TaMoS$_2$Se$_2$ (space group P$\bar{6}$m2), As$_{S}$ center, 1 in 8 | r²SCAN+rVV10 (remark: doubtful: it includes the strain energy of another functional's geometry) | substitution energy E$_{sub}$: 2.47 eV
Ge3As4 (space group I-43d), Ce substituting for Ge, 1 in 12 | SevenNet-0 (machine-learned potential) | substitution energy E$_{sub}$: -1.96 eV